Simulation summary

## chalcopyrite CdSnAs2, Mo_Sn defect, 1 in every 8 substituted
DFT-PBEsol results
total spin magnetic moment of the cell: 1.926 μ_B
max. atomic spin moment m_s: 1.063 μ_B

## Hg2ZnSTe2 (Cm, No. 8), Sb_Te defect (site 2 of 4), 1 in every 12 substituted
MS-B86bl results
remark: doubtful
total spin magnetic moment of the cell: 0.209 μ_B
max. atomic spin moment m_s: 0.026 μ_B

## Y4FeZn3 (P4/mmm, No. 123), Ga_Zn defect (14-fold site), 1 in every 12 substituted
DFT-PBEsol results
remark: doubtful
total spin magnetic moment of the cell: 3.638 μ_B

## scheelite-type BaWO4 (I4_1/a, No. 88), Ga_W defect, 1 in every 8 substituted
DFT (r2SCAN) results
total spin magnetic moment of the cell: 3 μ_B
max. atomic spin moment m_s: 0.637 μ_B

## FeIn2O4 (I4_1/amd, No. 141), neutral Fe_In defect, periodic cell with 28 atoms
HISS results
total spin magnetic moment of the cell: 21 μ_B
max. atomic spin moment m_s: 4.297 μ_B

## normal spinel MgAl2O4, Lu_Mg defect, 1 in every 8 substituted
hybrid DFT (HSE06) results
remark: doubtful
total spin magnetic moment of the cell: 0.000 μ_B
max. atomic spin moment m_s: 0.000 μ_B

## La3CuGeS7 (P6_3, No. 173), Bi_S defect (site 2 of 3), 1 in every 14 substituted
r2SCAN+D3(BJ)-ATM results
total spin magnetic moment of the cell: 1 μ_B
max. atomic spin moment m_s: 0.229 μ_B

## VPt3Se5Te3 (P3m1, No. 156), In_Pt defect (site 3 of 3), 1 in every 9 substituted
HSE06+D3(BJ) results
total spin magnetic moment of the cell: 4.127 μ_B
max. atomic spin moment m_s: 1.976 μ_B